Within r²SCAN+rVV10, the reaction N-WCl4* + NH3 → N-WCl3(NH2)* + HCl (co-reactant's ligand exchange; following N-H* + WCl5 → N-WCl4* + HCl; the grafted W is bonded to one N of the surface; one surface proton has also moved) on β-Si3N4(0001) with 6.0 NH2 and 6.0 NH per nm² (1.50 nm² cell) is found to have an interatomic distance of the newly created W-N bond in the reaction product of 1.98 Å.